Calculated properties

## PtB5P7O26 (17-1) surface (P2)
r2SCAN meta-GGA results
remark: may be polar
γ_surf: 0.97 J m⁻²

## roquesite (InCuS2), (101) slab
r2SCAN meta-GGA results
γ_surf: 0.53 J m⁻²

## BiBa2F2 (103) surface (I4/mmm)
r2SCAN+rVV10 results
γ_surf: 0.55 J m⁻²

## Sn2Sr6N (110) surface (Fm-3m)
r2SCAN meta-GGA results
γ_surf: 0.67 J m⁻²

## SnTa2O6 (C2/c), (100) surface
r2SCAN meta-GGA results
γ_surf: 0.47 J m⁻²

## AlFeCsH6 (130) surface (C2/m), NSP calculation
r2SCAN+rVV10 results
γ_surf: 0.26 J m⁻²

## AlGaCo (212) surface (Pnma), NSP calculation
r2SCAN meta-GGA results
γ_surf: 1.62 J m⁻²

## KCsAs (111) surface (P4/mbm)
r2SCAN+rVV10 results
remark: perhaps lowered by a distortion
γ_surf: 0.30 J m⁻²

## WV3 (210) surface (Fm-3m)
r2SCAN meta-GGA results
γ_surf: 2.98 J m⁻²

## BeSiP2 (Pna21), (010) surface
r2SCAN meta-GGA results
γ_surf: 1.15 J m⁻²

## Sn2PbO6 (120) surface (Pbcn)
r2SCAN meta-GGA results
γ_surf: 1.45 J m⁻²

## Rb3CuO2F2 (Immm), (103) surface
r2SCAN meta-GGA results
γ_surf: 0.30 J m⁻²

## Ca2OCl2 (Ibam), (110) surface
r2SCAN meta-GGA results
γ_surf: 0.45 J m⁻²

## Bi2Ti2O7 (P41212), (101) surface
r2SCAN meta-GGA results
γ_surf: 0.77 J m⁻²

## MoW5 (01-11) surface (P-3m1)
r2SCAN+rVV10 results
γ_surf: 4.11 J m⁻²

## WYLa2O3N3 (111) surface (P21)
r2SCAN meta-GGA results
γ_surf: 1.18 J m⁻²